{"formula": "Ca2PtSe", "sg": "No. 123", "xc": "PET-MAD-S 1.6+D3(BJ) (machine-learned potential)", "second-order elastic constant C44 [GPa]": 16.84, "Poisson's ratio (Voigt–Reuss–Hill average)": 0.268, "aggregate compressional wave velocity V_P [km/s]": 3.836, "transverse acoustic velocity v_T in polycrystalline form [km/s]": 2.159, "Debye temperature Θ_D from the average sound velocity [K]": 245.5}
{"formula": "LaRh2Pd4", "sg": "No. 139", "xc": "DFT-r2SCAN", "bulk resistivity at room temperature [uOhm cm]": 16.5}
{"formula": "GeSiCSn", "sg": "P-4m2", "xc": "DFT (LDA)", "density of states within about 0.2 eV of the Fermi energy [states/eV per atom]": 0.228}
{"formula": "Zn2CdGe3As6", "sg": "No. 5", "xc": "DFT-r2SCAN", "average nearest-neighbor distance around Zn (CN = 4) [Å]": 2.435, "average nearest-neighbor distance around Cd (CN = 4) [Å]": 2.583}
{"formula": "AgCuAl2Se4", "sg": "No. 121", "xc": "DFT-HSE06", "average electron effective mass [m₀]": 0.17}
{"formula": "ZrTa3Ge2", "sg": "Fmm2", "xc": "DFT-r2SCAN", "bulk resistivity at room temperature [uOhm cm]": 42.3}
{"formula": "TaNi2Al", "sg": "Fm-3m", "xc": "WC", "volume [Å³ per atom]": 13.0}
{"formula": "CoTe", "sg": "No. 194", "xc": "DFT-PBEsol", "second-order elastic constant C13 [GPa]": 89.12, "second-order elastic constant C33 [GPa]": 224.0, "second-order elastic constant C44 [GPa]": 53.98, "Poisson's ratio (Voigt–Reuss–Hill average)": 0.310, "aggregate compressional wave velocity V_P [km/s]": 4.807, "transverse acoustic velocity v_T in polycrystalline form [km/s]": 2.525}